Computed values

r2SCAN+U predicts that CrF3 in Pm-3m has an electron effective mass of 1.20 m₀.